Calculated properties

crystal	case	method	remark	result
the reaction Al(CH3)2F* → Al(CH3)2* + F* on Al/Rh-terminated RhAl(110)	-	harmonic transition-state theory on r²SCAN+rVV10//rev-vdW-DF2	the same calculation in rev-vdW-DF2 missed its lab check on barriers	log10(kf/s⁻¹) at 200 °C 3.5; log10(kf/s⁻¹) at 300 °C 5.4; log10(kf/s⁻¹) at 400 °C 6.8; common logarithm of the rate constant of the back reaction in s⁻¹ per site, at 300 °C and unit coverages 11.5; log10 of the fraction of gas-phase collisions with the surface that lead to reaction at 300 °C 0.0
the reaction AlHCl* → AlCl* + H* on Cu(111)	-	harmonic transition-state theory on optB88-vdW//rev-vdW-DF2	the same calculation in rev-vdW-DF2 missed its lab check on barriers	log10(kf/s⁻¹) at 200 °C 12.6; log10(kf/s⁻¹) at 300 °C 12.7; log10(kf/s⁻¹) at 400 °C 12.7; common logarithm of the rate constant of the back reaction in s⁻¹ per site, at 300 °C and unit coverages 10.8
surface reaction MoOCl4_ads → MoOCl3_ads + Cl_ads on Mo(110) with 5.3 × 10¹⁴ cm⁻² of preadsorbed O	surface cell area 1.12 nm²	harmonic transition-state theory on optB88-vdW//rev-vdW-DF2	the same calculation in rev-vdW-DF2 missed its lab check on clean surfaces' barriers; the layer rearranges into a higher form than its reference, and a lower one may exist; an adsorbed state may be short-lived; it may split as it lands	log10(kf/s⁻¹) at 200 °C 12.2; log10(kf/s⁻¹) at 300 °C 12.3; log10(kf/s⁻¹) at 400 °C 12.3
AlH(CH3)Cl(ads) → Al(CH3)Cl(ads) + H(ads) on Al-terminated RuAl(100)	-	harmonic transition-state theory on r²SCAN+rVV10//rev-vdW-DF2	the same calculation in rev-vdW-DF2 missed its lab check on barriers	log10(kf/s⁻¹) at 200 °C 1.0; log10(kf/s⁻¹) at 300 °C 3.2; log10(kf/s⁻¹) at 400 °C 4.8; common logarithm of the rate constant of the back reaction in s⁻¹ per site, at 300 °C and unit coverages 11.3; log10 of the fraction of gas-phase collisions with the surface that lead to reaction at 300 °C 0.0
Ru–C2H5 bond cleavage in adsorbed Ru(C2H5), giving Ru* + C2H5*, on Ru(10-15)	-	harmonic transition-state theory on rev-vdW-DF2	this method missed its lab check on barriers	log10(kf/s⁻¹) at 200 °C 7.9; log10(kf/s⁻¹) at 300 °C 8.9; log10(kf/s⁻¹) at 400 °C 9.5; common logarithm of the rate constant of the back reaction in s⁻¹ per site, at 300 °C and unit coverages 9.5
surface reaction CH3CH2CH2CH_ads → CH3CH2CH2C_ads + H_ads on Al3Sc(111), Al/Sc termination	-	harmonic transition-state theory on r²SCAN+rVV10//rev-vdW-DF2	the same calculation in rev-vdW-DF2 missed its lab check on barriers	log10(kf/s⁻¹) at 200 °C 0.3; log10(kf/s⁻¹) at 300 °C 2.6; log10(kf/s⁻¹) at 400 °C 4.2; common logarithm of the rate constant of the back reaction in s⁻¹ per site, at 300 °C and unit coverages 6.6
SiF3CH3* → CH3* + SiF3* on Si-terminated CoSi2(111)	-	harmonic transition-state theory on rev-vdW-DF2	this method missed its lab check on barriers	log10(kf/s⁻¹) at 200 °C -9.8; log10(kf/s⁻¹) at 300 °C -6.1; log10(kf/s⁻¹) at 400 °C -3.5; common logarithm of the rate constant of the back reaction in s⁻¹ per site, at 300 °C and unit coverages -9.4; log10 of the fraction of gas-phase collisions with the surface that lead to reaction at 300 °C -19.5
step from cyclo[CCCH2CHCCHCH2CH]* and O* (initial state) to cyclo[CCCH2CHCCCH2CH]* and OH* (final state) on the Ir(111) facet	-	harmonic transition-state theory on r²SCAN+rVV10//rev-vdW-DF2	the same calculation in rev-vdW-DF2 missed its lab check on barriers; a much lower path may exist	log10 of the forward rate coefficient in s⁻¹ per surface site at 200 °C, for unit coverages of the reactants -2.8; log10 of the forward rate coefficient in s⁻¹ per surface site at 300 °C, for unit coverages of the reactants 0.1; log10 of the forward rate coefficient in s⁻¹ per surface site at 400 °C, for unit coverages of the reactants 2.1; common logarithm of the rate constant of the back reaction in s⁻¹ per site, at 300 °C and unit coverages 0.4